(11-20) LaYGeSe surface (#160), film 8.4 angstroms in thickness | HSE12s (remark: doubtful: the gap is so narrow that the bands may be crossed or inverted) | theoretical minimum vertical band gap: 0.265 eV
MoPd12 (#204) | vdW-DF-C09 | DOS within ~0.4 eV of EF: 1.210 states/eV per atom
IrCo2 (C2/m) | GAM | theoretical E_gap: 0.00 eV
Hf6PtP2 (P-62m), (10-10) surface, 19.0 Å film | HSE06 | vacuum work function: 3.86 eV
Ca2Ni3CuGa4 (#115) | vdW-DF3-opt1 | DOS within ~0.4 eV of EF: 0.558 states/eV per atom
Rb2CdCl2Br2 (#139) | MS1 | theoretical E_gap: 3.30 eV
LiRhSe2 (P-3m1) | PBEsol | lowest zone-center optical phonon frequency (negative if imaginary): 182.1 cm-1
TaNb7N5 (Amm2), neutral Nb vacancy (site 1 of 4), 26-atom cell, from the pure elements | BEEF-vdW (remark: doubtful: it includes the strain energy of another functional's geometry) | energy of formation: 2.48 eV
Ni3Ag6InSb (#8) | PBEsol | mass density: 10.18 g/cm^3 | ⟨dNN⟩: 2.727 angstrom | lattice parameter a: 8.660 angstrom | b: 4.013 angstrom | c lattice constant: 10.42 angstrom | β (conventional cell): 107.3 °
PtNiS4 (#10), 2D slab, 2-layer slab | r2SCAN+D3(BJ) | ⟨dNN⟩: 2.285 angstrom | thickness between the outermost atoms: 7.686 angstrom | mean layer spacing: 5.218 angstrom
BaSr2RhO5 (Immm), (010) surface, 5.9 Å film | PET-OMat-S (machine-learned potential) | surface formation energy: 1.11 J/m²
SnSCNF (#62), neutral S vacancy, supercell size: 40 atoms, reference: pure elements | PET-OMat-S (machine-learned potential) (remark: doubtful: it includes the strain energy of another functional's geometry) | energy of formation: 1.20 eV